| formula | symmetry | case | theory | remark | result |
|---|---|---|---|---|---|
| Al | No. 225 | F-N complex (off-center substitutional F at the Al site, interstitial N), 108-site supercell, 2.46 Å apart, sharing 2 host neighbours, F beside 3 Al, N beside 4 Al | r2SCAN | - | shortest N-Al distance 1.84 Å |
| molecular O2 trapped interstitially in an amorphous In/Ga/Zn oxide, In:Ga:Zn = 5:1:3 | - | at a site beside a void where it rests at charge 0 as a triplet O2 molecule, with O bonded to Zn at 2.47 Å, In at 2.64 Å, and O bonded to Zn at 2.40 Å, Fermi level at the conduction band minimum, against O2 gas | HSE06 (relaxed in HSE06) | a learned potential made the glass; not checked against measurements, and a related check on crystals missed; without dispersion; one site in one model | formation energy (charge 0) 1.81 eV; formation energy (charge -2) 0.40 eV |
| zinc blende GaN with Zn on 16.7% of the cation sites and Ta on 8.33% of the cation sites | - | stress-free, one quasi-random Ga36Zn8Ta4N48 cell | LDA | not checked against measurements | lattice constant a 4.500 Å |
| amorphous In-Ga oxide (In:Ga = 3:1) | - | In atom (bonded to 5 O; 2.63 Å from the defect) at an O vacancy holding one H (charge -1; as H on metal; the missing O was bonded to 3 In and 1 Ga; nearest metals Ga at 1.3 Å, In at 1.7 Å, In at 2.6 Å, In at 2.6 Å and In at 3.7 Å) | HSE06 on r²SCAN geometries | such values missed their lab check, which had only other elements; a learned potential made the glass; metals trap two of the electrons, and in HSE06 such forms are almost never as stable as charge +1 | quadrupole coupling C_Q of ¹¹⁵In -202 MHz |
| (10-12) twin in MoP (WC prototype) | - | - | PBEsol | not checked against measurements | grain boundary energy 1.297 J/m² |
| amorphous InGaZnO4 with a low mass density of 5.24 g cm⁻³ | - | In atom (with a share of the trapped electrons; neighbours O at 2.10, 2.13 and 2.25 Å; nearest metal In at 3.03 Å; 3.24 Å from the defect) at an O vacancy holding one H (charge -1; as H on metal; the missing O was bonded to 2 Ga and 2 Zn; nearest metals Ga at 1.8 Å, Zn at 2.5 Å, Ga at 2.9 Å, In at 3.3 Å and Zn at 3.5 Å) | r2SCAN | a learned potential made the glass; it may ionize in a larger cell; metals trap two of the electrons, and in HSE06 such forms are almost never as stable as charge +1; includes a lasting rearrangement of the glass | gain of s electrons in the atom's sphere (relative to the same atom without the defect) 0.22 |
| clean anatase TiO2(101) surface | - | ordered monolayer of the sulfonic acid C4H10O3S (R-SO3H → RSO3* + H*, R = butyl, H* on a surface anion), 5.17 molecules per nm², 2 per cell | r²SCAN+rVV10 on rev-vdW-DF2 geometries | not checked against measurements | reaction energy per molecule (from the uncoated surface and the gas, negative if favourable) -1.88 eV |
| non-crystalline Si3N4 with 4.3 surface NH2 and 4.3 surface NH per square nanometer | - | reaction N-H* + MoO2Cl2 → N-MoO2Cl* + HCl at a full inhibitor layer of 1,2,4-triazole (bound by triazole + NH2* → C2H2N3* + NH3; 3.4 per nm²), less one molecule per cell,, 1.16 nm² cell, gas at 10 Pa | transition-state theory on ωB97M-V//r²SCAN+rVV10 | not checked against measurements; its edge-sharing tetrahedra may be unusually reactive; one patch of a glass that a learned potential made; the slab has a lower form; with estimated vibrations | Arrhenius activation energy of the reaction from the adsorbed state (400 °C) 2.02 eV; log10 of the rate constant of the reaction from the adsorbed state in s⁻¹ (400 °C) -1.9; log10 of the reverse rate constant in s⁻¹ (400 °C) 11.0; log10 of the reaction probability per collision (400 °C) -8.2 |
| rutile TiO2 codoped with 1 Zn_Ti and 2 Sb_Ti per 8 f.u. | - | lowest arrangement found, stress-free, space group Imm2, the ideal rutile cell's axes a ≤ b | PBEsol on r²SCAN+rVV10 geometries | not checked against measurements | mean Born effective charge of Ti along a 5.61 e; mean Born effective charge of Ti along b 5.61 e; mean Born effective charge of Ti along c 6.50 e; mean Born effective charge of Sb along a 5.55 e; mean Born effective charge of Sb along b 5.55 e; mean Born effective charge of Sb along c 5.50 e |
| In3AlAs4 | P-43m | B on As's site, an ordered alloy | DD-RSH-CAM | - | zero phonon line (electron capture at charge -1) 0.65 eV; relaxation energy (electron capture at charge -1) 0.22 eV; mean phonon energy (electron capture at charge -1) 30 meV; lower bound on the Huang Rhys factor (electron capture at charge -1) 7.4; classical barrier to nonradiative capture (electron capture at charge -1) 0.21 eV; emission peak if radiative (electron capture at charge -1) 0.43 eV |
| GaN:Te (P6_3mc, N_Te = 6.1×10²⁰ cm⁻³, substitutional on 1.39% of the N sublattice) | - | periodic array of neutral dopants, at the undoped r2SCAN lattice, no spin-orbit coupling | r2SCAN | the same calculation in HSE06 missed its lab check | calculated change in the band gap (undoped host with as many electrons in jellium) -0.012 eV; rise of the absorption edge (undoped host with as many electrons in jellium) 1.079 eV; optical effective mass (undoped host with as many electrons in jellium) 0.370 m_e; unscreened plasma energy (undoped host with as many electrons in jellium) 1.51 eV |
| unimolecular decomposition of CrI⁻ to Cr and I⁻ in vacuum | - | - | ωB97M-V//ωB97X-D3(BJ) | not checked against measurements; a ground state's spin is unsure | dissociation energy at 0 K 1.00 eV |
| tetragonal PbZr0.5Ti0.5O3(001) film (space group P4mm) between two short-circuited MoO2-terminated SrMoO3(001) electrodes | - | 17 cation planes thick, ending in PbO, ordered alloy, cubic perovskite SrMoO3 strained to fit the film, abrupt single-domain model | PBEsol with a finer k-mesh on r²SCAN+rVV10 geometries | the same calculation in r2SCAN+rVV10 missed its lab check; sensitive to spin; carriers spilled into the film in r2SCAN+rVV10, so barriers and fields reflect a pinned band edge, not the interface; includes any change in the interface's bonding | change in the electron barrier on polarization switching (pointing away from the electrode minus toward it) 0.93 eV |
| S_Mo defect in freestanding single-layer 2H-MoS2 at +4% biaxial strain | - | - | HSE06 | such values missed their lab check | transition level above valence band (+1/0) -0.08 eV; transition level below conduction band (+1/0) 1.36 eV; transition level relative to the vacuum level (+1/0) -6.23 eV; transition level above valence band (0/-1) 1.19 eV; transition level below conduction band (0/-1) 0.10 eV; transition level relative to the vacuum level (0/-1) -4.97 eV |
| clean RuAl(110) | - | surface Ru atom (bonded to H, 6 Al and 4 Ru; level with the adsorbate-free surface's top heavy atom; one of 2 alike) beside reacted HI (split into I (on Ru) and H (on Ru)), coverage 1.00 per nm² | RPBE ΔSCF on r²SCAN+rVV10 geometries | its lab check passed, but had no case like this; its calibration, in a metal, may not carry over; other products may be lower | core-level Ru 3d5/2 binding energy (from the Fermi level, calibrated to one measured line) 278.65 eV |
| silicon–hydrogen bond cleavage by the HF2⁻ ion in water for silicon modeled as a SiH(SiH3)2-H cluster | - | 3 further explicit waters, etchant at 1 mol/L, associative path | B3LYP-D4/C-PCM | this method missed its lab check | Gibbs energy rise at 25 °C (between the two points that set ωB97M-V's barrier) 94.5 kJ/mol |
| elementary step SiCl2F* + * → SiClF* + Cl* on tetragonal MoSi2(112) with Si termination | - | - | rev-vdW-DF2 | the saddle has no imaginary mode on a rigid slab | Si-Cl distance in the transition state (breaking bond) 2.68 Å; net Bader charge on the adsorbate in the transition state -0.69 e; zero-point correction to the forward barrier -0.02 eV |
| Pt | No. 225 | freestanding (111) thin film (t = 1.81 nm), 8 atomic layers, 300 K, current along [10-1], by projection on atomic spheres | PBEsol | - | share of the ballistic conductance (layer 1 from the top) 11.7 %; share of the ballistic conductance (layer 2 from the top) 13.4 %; share of the ballistic conductance (layer 3 from the top) 12.3 %; share of the ballistic conductance (layer 4 from the top) 12.6 % |
| Ru (0001), bare | - | reaction C4H9S* + H2O → BuSH + OH* at a full inhibitor layer of butanethiol (bound by BuSH → C4H9S* + ½ H2; 5.7 per nm²), 1.57 nm² cell | r²SCAN+rVV10 | - | Bader charge of the reacting S atom at the transition state -0.13 e; Bader charge of the reacting O atom at the transition state -1.11 e; Bader charge of the reacting H atom at the transition state 0.13 e |
| OH⁻ formation from gaseous MgH(OH) by electron-induced ion-pair dissociation, leaving MgH⁺ | - | - | PBE0-D3(BJ)//ωB97X-D3(BJ) | not checked against measurements | thermochemical threshold energy at 0 K 9.97 eV |
| H-capped silicon (100)-(2×1) surface, one H on each atom of the dimers | - | reaction Si-H* + Hf(MeCp)2Me(OMe) → Si-Me* + HfH(MeCp)2(OMe) (Hf(MeCp)2Me(OMe) = methoxo(methyl)bis(methylcyclopentadienyl)hafnium), 1.18 nm² cell, gas at 10 Pa | transition-state theory on optB88-vdW//r²SCAN+rVV10 | r2SCAN+rVV10 missed its lab check on sticking probabilities; with estimated vibrations | log10 of the net rate per site in s⁻¹, ignoring competing reactions (150 °C) -10.5; log10 of the net rate per site in s⁻¹, ignoring competing reactions (250 °C) -9.1; log10 of the net rate per site in s⁻¹, ignoring competing reactions (350 °C) -8.1; log10 of the net rate per site in s⁻¹, ignoring competing reactions (450 °C) -7.3 |
| polar orthorhombic (Pca21) Hf0.5Zr0.5O2 with Ba on 6.25% of the cation sites and Ta on 12.5% of the cation sites | - | stress-free, one quasi-random Hf13Zr13Ta4Ba2O64 cell | HSE06 | not checked against measurements | calculated band gap (counting any defect levels) 4.73 eV |
| ZrF4(100) in the β phase | - | reaction ZrI* + F* + SiI4(g) → ZrI2* + SiFI3(g) at a top Zr atom (originally bonded to 6 F), 1.54 nm² cell | rev-vdW-DF2//r²SCAN+rVV10 | not checked against measurements | reaction energy of the ligand's uptake 0.04 eV |
| gas-phase dissociative ionization e⁻ + AlCl2(NMe2) → AlCl2 + NMe2⁺ + 2 e⁻ | - | - | PBE0-D3(BJ)//ωB97X-D3(BJ) | not checked against measurements; a ground state's spin is unsure; the ion is taken intact, though it has a lower isomer | thermochemical threshold energy at 0 K 12.46 eV |
| gaseous SnF3(NH2) | - | name: amidotrifluorotin | ωB97X-D3(BJ) | - | Sn-F distance (center to ligand) 1.896 Å; Sn-N distance 1.975 Å; smallest F-Sn-F angle 105 degrees; largest F-Sn-F angle 109 degrees; smallest F-Sn-N angle 112 degrees; largest F-Sn-N angle 114 degrees |
| TiO2 in the rutile structure with Hf occupying 1 of the Ti sites in 16 formula units | - | stress-free, space group Fmm2, the ideal rutile cell's axes a ≤ b | PBEsol | the same calculation in PBEsol on the r2SCAN+rVV10 structure missed its lab check | optical permittivity along a 7.12; optical permittivity along b 7.12; optical permittivity along c 8.43 |
| gas-phase dissociation ZnCl(iPr-amd) → Zn(iPr-amd) + Cl | - | iPr-amd: N,N'-diisopropylacetamidinato | ωB97M-V//ωB97X-D3(BJ) | not checked against measurements | bond dissociation energy at 0 K 4.73 eV |
| gaseous InH2(NHtBu)⁻ | - | doublet, anion of: (tert-butylamido)dihydridoindium | ωB97X-D3(BJ) | - | zero-point energy 4.022 eV |
| neutral Ta–O bond hydrolysis in TaO(OH)2–OTaO(OH)2 (Ta2O5 cluster model) in water | - | 3 further explicit waters, in pure water, hydrolysis | ωB97M-V/SMD//B3LYP-D4 | this method missed its lab check; includes the metal's uptake of water; the metal may hold too few waters; forms with a further bridge, which can be much lower, were left out | electronic energy of the reactant complex relative to the separated reactants -137.7 kJ/mol; electronic energy of the transition state relative to the separated reactants (Ta-O breaks) -72.8 kJ/mol; electronic energy of the product complex relative to the separated reactants -105.6 kJ/mol |
| I in place of one Rh atom 4.5 Å below the stepped Rh(211) surface | - | - | r²SCAN+rVV10 on rescaled rev-vdW-DF2 geometries | the same calculation in rev-vdW-DF2 missed its lab check on pure metals; the slab may have a lower magnetic state | substitution energy (I taken from gaseous HI minus ½ H2, Rh returned to solid Rh) 2.61 eV |
| SH⁻ formation from gaseous SiCl2(SH) by electron-induced ion-pair dissociation, leaving SiCl2⁺ | - | - | B2GP-PLYP-D3(BJ)//ωB97X-D3(BJ) | not checked against measurements | thermochemical threshold energy at 0 K 9.35 eV |
| bare W(110) | - | reaction MoO2(acac)2 → C10H13MoO6* + H* (by C-H scission; MoO2(acac)2 = bis(acetylacetonato)dioxomolybdenum) at a full inhibitor layer of aniline (bound by aniline → C6H6N* + ½ H2; 2.0 per nm²), 1.48 nm² cell | rev-vdW-DF2//r²SCAN+rVV10 | not checked against measurements | transition-state energy (relative to the separated reactants) -2.09 eV; activation barrier (from the adsorbed state) 1.88 eV; shift of the transition-state energy by the inhibitor (inhibited less uninhibited surface, each at its best site) 3.33 eV; reaction energy (from the separated reactants to the adsorbed products) -3.35 eV |